HSE06+D3(BJ) run on Sn2GeS3Se3 in P3m1, No. 156 finished: theoretical maximum bandgap in the neighbourhood of the Fermi energy = 0.878 eV, theoretical energy of the lowest unoccupied state relative to the highest occupied state = 0.878 eV
PBEsol run on V4Ni2P3, (010) film, approximately 10 Å in thickness, {10-10}-oriented in the parent hexagonal frame, niobium in place of the outermost vanadium finished: mean nearest-neighbour (NN) spacing = 2.297 Å, thickness t measured between outermost atomic centres = 9.388 Å, nearest-neighbor distance between a substituted site and the rest of the film = 2.513 Å
rev-vdW-DF2 run on Mg2Cd5HgS8 in Fmm2, No. 42 (remark: doubtful: it includes the strain energy of another functional's geometry) finished: enthalpy of mixing ΔH_mix from the P-4m2 end members MgCd3S4 and MgHg3S4 = 0.657 meV per atom
HSE06 run on SrCaTe4 in P4/nbm, No. 125 finished: E_f = -1.24 eV per atom
MACE-MPA-0 (machine-learned potential) run on SrAgO2 in P4/mmm, No. 123 finished: Hill-averaged shear modulus G_H = 40.77 GPa, aggregate Young's modulus Y (VRH) = 104.9 GPa, second-order elastic constant C11 = 214.2 GPa, second-order elastic constant C12 = 78.99 GPa, second-order elastic constant C13 = 20.58 GPa, second-order elastic constant C33 = 120.7 GPa
HSE06 run on BaCa2Au2 in I4/mmm, Cd substituting for Au, 1 in 10 finished: ΔE_sub = 0.99 eV
PBEsol run on Ti6NbMoCo4 in I4/mmm, No. 139 finished: bulk elastic modulus = 183 GPa
HSE12s run on Ba2Sr2Cu in P4/mmm, No. 123, neutral Sr interstitial (Sr_{i}), cell size N_atoms = 30 (remark: doubtful: the cell, or its vacuum, may be too small for this result) finished: electronic density of states near the Fermi level (within about 0.4 eV) = 1.124 states/eV per atom
r2SCAN run on BaPdAg2Ga4 in R-3m, (10-10) surface, 5.1 Å film finished: surface formation energy = 0.71 J/m2
HSE06 run on FeCoSi, (010) film, ca. 7 Å thick, outermost cobalt exchanged for zirconium finished: magnetization M = 0.94 μB per atom
HSE06 run on MgLa2RhO6 in P21/c, (010) surface, 5.6 Å film finished: theoretical band gap E_g = 1.72 eV
LDA run on VMoIr6 in P-6m2, No. 187 finished: electronic density of states near the Fermi level (within about 0.4 eV) = 0.545 states/eV per atom
r²SCAN+SOC run on Hf5C3Sn2 in C2/m, No. 12, neutral Sn vacancy defect (VSn), cell size N_atoms = 30 finished: electronic density of states near the Fermi level (within about 0.4 eV) = 0.344 states/eV per atom
r2SCAN run on Sc2GaAlN4 in Pm, No. 6, Cd replacing Ga (CdGa), 1 out of 4 finished: M_tot per cell = 1 μB, maximum atom-resolved spin moment = 0.460 μB
PBEsol run on Mg4VO5 in I4/m, No. 87, (0 0 1) facet, 4.2 Å thick (remark: not the ground state) finished: work function Φ = 1.95 eV
PET-MAD-S 1.6 (machine-learned potential) run on Zr7TaC4 in P3m1 finished: Γ-point frequency of the computational cell's topmost phonon branch = 607.9 cm-1, enthalpy of mixing ΔH_mix from the P-3m1 end members Zr2C and Ta2C = 20.41 meV per atom
r²SCAN+rVV10 run on CrCo3 in P4/mmm, No. 123, neutral Co vacancy defect (VCo) (next to 8 Co and 4 Cr), cell size N_atoms = 32 finished: electronic density of states near the Fermi level (within about 0.4 eV) = 0.921 states/eV per atom, spin polarisation in the vicinity of the Fermi level = -25.73 %, M_tot per cell = 39.87 μB, maximum atom-resolved spin moment = 1.951 μB
PBEsol run on In5N2As2Sb in Cm, No. 8, neutral N vacancy defect (VN) (site 1 of 2), pure-element reservoirs, 30-atom supercell finished: formation enthalpy = 0.54 eV
r²SCAN+SOC run on TiMo5PtAl in Pmm2, No. 25 finished: E_f = -0.26 eV per atom
rVV10 run on Mo3ReS7Te in Pm, No. 6, neutral S vacancy defect (VS) (site 6 of 7), cell size N_atoms = 24 finished: electronic density of states near the Fermi level (within about 0.4 eV) = 0.431 states/eV per atom, spin polarisation in the vicinity of the Fermi level = 4.12 %, M_tot per cell = 0.547 μB, maximum atom-resolved spin moment = 0.170 μB
HSE06 run on macedonite (lead titanium oxide) finished: theoretical maximum bandgap in the neighbourhood of the Fermi energy = 3.057 eV, theoretical energy of the lowest unoccupied state relative to the highest occupied state = 3.057 eV
HSE06 run on Cd3Se2Te in Imm2, No. 44, (0 1 0) facet, 13.2 Å thick finished: surface formation energy = 0.32 J/m2
HSE06 run on PbSnSSe in R-3m, No. 166, (10-10) facet, 3.6 Å thick finished: theoretical band gap E_g = 1.29 eV
LDA run on In7P3As4 in R3, Ge substituting for As (site 2 of 2), 1 in 8 (remark: doubtful) finished: M_tot per cell = 0.036 μB, maximum atom-resolved spin moment = 0.008 μB
HSE06 run on Ti6PtSn in Pm-3, Zn substituting for Pt, 1 in 4 finished: electronic density of states near the Fermi level (within about 0.4 eV) = 0.656 states/eV per atom
PBEsol run on Ca3Cu3AsPSb in P-62c, No. 190 finished: theoretical band gap E_g = 0.00 eV
OFR2 run on MgAg2GeS4 in Pmn21, No. 31, Sb replacing Ge (SbGe), 1 out of 4 (remark: doubtful: it includes the strain energy of another functional's geometry) finished: ΔE_sub = 1.47 eV
PBEsol+DMFT run on TaCr2 in Fd-3m, Re substituting for Ta, 1 in 8 finished: long-time d-shell moment in the paramagnet (maximum over sites) = 0.270 μB, max. instantaneous d moment = 1.969 μB
r2SCAN run on ZrGeO4 in I41/a, B substituting for Ge, 1 in 8 finished: M_tot per cell = 1 μB, maximum atom-resolved spin moment = 0.180 μB
r²SCAN+rVV10 run on CsHgTlCl6 in P312, (11-20) surface, 3.4 Å film finished: electron affinity χ = 4.15 eV
r²SCAN-L run on Cr in Pm-3n, Mg substituting for Cr (14-fold site), 1 in 32 (remark: doubtful: it includes the strain energy of another functional's geometry) finished: ΔE_sub = 2.29 eV
SCAN+rVV10 run on Ga2Al3PAs4 in R3m, (11-20) surface, 8.0 Å film finished: electron affinity χ = 4.16 eV